Simulation summary

crystal, space group, case, theory, remark, result
a-HfO2 (6.7 F/nm²), -, "surface Hf atom (bonded to 5 O and F, and to O of the adsorbate; 3.3 Å below the adsorbate-free surface's top heavy atom) beside intact adsorbed acetylacetone (enol), at a coverage of 0.84/nm²", HSE06 ΔSCF on r2SCAN+rVV10 geometries, "its lab check passed, but had no case like this; one small patch, and a learned potential made the glass; the surface is metastable, as it has a lower form; less sure for a transition metal in a compound", core-level Hf 4f7/2 binding-energy shift (relative to the substrate's own line) 0.71 eV
wurtzite AlN with Li on 12.5% of the cation sites and Hf on 25% of the cation sites, -, "stress-free, one quasi-random Al30Hf12Li6N48 cell, uniform polarization reversal through the layered hexagonal structure", HSE06 on r2SCAN+rVV10 geometries, -, calculated band gap (at the transition state) 2.75 eV
"Si(100)-(2×1), with one Cl on each dimer atom", -, "etch step (*O)2(*SiCl)SiCl → the surface without it + SiCl2(g) (SiCl2 leaving, with its neighbour's Cl; O inserted in two of its back bonds), 1.18 nm² cell", RPBE//r2SCAN+rVV10, r2SCAN+rVV10 missed its lab check on barriers; a spin crossing wasn't calculated; for the first to leave a perfect terrace; other bonds change too; the saddle covers only part of the step, "overall barrier (largest rise from any state to a later one, desorption included) 2.79 eV"
NF3 adsorbed on monolayer WSe2 (freestanding), -, "intact molecule, surface coverage 0.66 nm^-2", RPBE-D3//r2SCAN+rVV10, not checked against measurements, adsorption energy (negative if bound) -0.12 eV
clean (0001) surface of Re, -, "reaction NH3 → NH2* + H* (dissociative adsorption), 1.05 nm² simulation cell", r2SCAN+rVV10, -, Bader charge of the reacting N atom at the transition state -1.13 e; Bader charge of the reacting H atom at the transition state 0.03 e
a-In-Ga-O (cation ratio In:Ga = 3:1), -, "In atom (neighbours O at 2.07, 2.09, 2.15, 2.20 and 2.21 Å; nearest metal In at 3.28 Å), pristine, quenched model 5", LAK ΔSCF on r2SCAN geometries, not checked against measurements; a learned potential made the glass, core-level In 3d binding-energy shift (relative to its element's mean in the defect-free film) 0.27 eV
β-Si3N4(0001) surface with 6.0 NH2 and 6.0 NH groups per nm², -, "Cl atom (in Cl3H3N2W; bonded to W; one of 3 alike) of the adsorbed product of the step N-WCl4* + N2H4 → N-WCl3(NHNH2)* + HCl (earlier: WCl5 binds at N-H and loses Cl as HCl), at a coverage of 0.67/nm²", r2SCAN on r2SCAN+rVV10 geometries, the product may have lower forms, "Bader charge of Cl (ground state) -0.62 e; Bader charge of Cl (with the core hole, counting its charge) 0.04 e; adsorbate's gain of Bader electrons with the core hole (which overstates the charge transfer) 0.21; range of the initial-state Cl 2p3/2 shifts over the like atoms (highest less lowest) 0.38 eV"
rutile (TiO2), -, "point defect Pt_Ti, charge -1, spin 1/2, about D2h symmetry, nucleus: Ti with 6 O at 1.88 to 1.99 Å, 3.58 Å from the atom with the most spin, mean of 4 alike", DD-PBE0 on HSE06 geometries, "hardly checked against measurements for such a metal; much of the isotropic part may be the PAW potential's error; the orbital term is left out, and may be large", isotropic ⁴⁷Ti hyperfine coupling a 5.25 MHz
Si2CN4, "Aea2, No. 41", point defect Pb_C, DD-RSH-CAM, a lower state may be missing; a further charge may be stable; the carriers may be the host's own; a charge may not be stable, lowest stable charge -4 e
Ir(PF3)4 on the (111) surface of iridium precovered with 3.7 nitrogen atoms per nm², -, periodic surface cell of 1.61 square nanometres, r2SCAN+rVV10//rev-vdW-DF2, the same calculation in rev-vdW-DF2 missed its lab check on clean surfaces; an adsorbed state may be short-lived; it binds differently on the clean surface, change in adsorption energy from the clean surface (positive if weaker) 0.99 eV
HfO2 in the antipolar Pbca structure with a cation-site Ti doping level of 6.25%, -, "epitaxial constraint: polar phase (001), biaxial strain +1%, orientation of lowest energy for this phase, 1 SQS, Hf30Ti2O64", r2SCAN+rVV10, -, volume per cation site 32.87 Å³; mean in-plane stress (positive if tensile) 3.8 GPa
amorphous In-Ga-Zn oxide (In:Ga:Zn = 1:3:2), -, "O atom (bonded to 1 In and 2 Ga; 3.77 Å from the defect) at an O vacancy holding one H (charge -1; as H on metal; the missing O was bonded to 2 Ga and 1 Zn; nearest metals Ga at 1.5 Å, Ga at 1.6 Å, Zn at 2.0 Å, Ga at 3.5 Å and Zn at 3.5 Å)", DFT (r2SCAN), "not checked against measurements; a learned potential made the glass; metals trap two of the electrons, and in HSE06 such forms are almost never as stable as charge +1; without the cell's charged background, about 0.2 eV higher per unit of positive charge; with the core hole its sign may differ", initial-state O 1s binding-energy shift (relative to its element's mean in the defect-free film) -0.38 eV; initial-state O 1s binding-energy shift (relative to the same atom without the defect) -0.34 eV
gaseous Zr(vinyl)(NMe2)3, -, name: tris(dimethylamido)(vinyl)zirconium, ωB97X-D3(BJ), -, Zr-C distance (center to ligand) 2.261 Å; Zr-N distance (center to ligand) 2.028 Å; smallest C-Zr-N angle 107 degrees; largest C-Zr-N angle 108 degrees; smallest N-Zr-N angle 111 degrees; largest N-Zr-N angle 112 degrees
reaction Ni(CH2CHCH2)2(g) → Ni(s) + 2 C2H2(g) + 2 CH3(g), -, -, ωB97M(2) with measured sublimation enthalpies, the same calculation in ωB97M-V missed its lab check, reaction enthalpy at 298 K 7.05 eV
the gas-phase protolysis WH2Cp2 + CH3C(O)OH → WH2(CH3C(O)O)Cp + CpH, -, -, ωB97X-D3(BJ), -, "activation entropy at 298 K and 1 bar (from separated reactants, singlet path) -170.2 J/(mol K); zero-point contribution to the activation enthalpy (from separated reactants, singlet path) 0.9 kJ/mol"
ZrSi2, "Cmcm, No. 63", "B trapped at a vacancy of Zr, B (3 Si, 1 Zr neighbours), host Si moved off lattice sites, vacancy formation included, B vs. α-rhombohedral B, Zr vs. elemental Zr", PBEsol on rescaled r2SCAN geometries, not checked against measurements, solution energy (without zero-point energy) 4.50 eV